Simulation summary

As2Se2S (#1) by HSE06+D3 → enthalpy of formation -0.08 eV per atom
BaLiSF (#129) by DFT (r2SCAN) → ρ 4.07 g/cm3, energy above the convex hull of competing phases 36 meV atom⁻¹, cohesive energy (E_coh) 4.63 eV per atom
C15 CaPt2 (Fd-3m) by DFT (r2SCAN) → net magnetic moment μ 0.00 μB/atom
copper manganese fluoride CuMnF4 (#140) by hybrid DFT (HSE06) → calculated band-gap energy 3.96 eV
Hf2Pd3 intermetallic (#123), compare: mixture by RPBE against the same mixture → RPBE reaction energy for formation from the competing phases 94 meV atom⁻¹
magnesium cadmium telluride MgCdTe2 (#122) by r2SCAN+rVV10 → ρ 4.79 g/cm3, energy above the convex hull of competing phases 3 meV atom⁻¹, cohesive energy (E_coh) 2.81 eV per atom
bismuth cadmium sulfide Bi2CdS4 (#12) by r2SCAN+rVV10 → ρ 6.41 g/cm3, energy above the convex hull of competing phases -2 meV atom⁻¹, cohesive energy (E_coh) 3.23 eV per atom
NaLiSiO3 (Cc) by DD-r2SCANH → difference between the lowest direct and fundamental band gaps (E_dir − Eg) in DD-r2SCANH 0.23 eV
cesium indium bromide CsInBr4 (#82) by hybrid DFT (HSE06) → calculated band-gap energy 4.28 eV
LaLuS3 (Pnma) by r2SCAN+rVV10 → calculated band-gap energy 0.88 eV
MnCN2 (Pnma) by r2SCAN+rVV10 → cell volume per atom 12.8 Å^3/atom
barium chromium technetium oxide Ba2CrTcO6 (#166) by r2SCAN+U → ρ 6.48 g/cm3, energy above the convex hull of competing phases 12 meV atom⁻¹, Fermi-level density of states 0.38 per eV per atom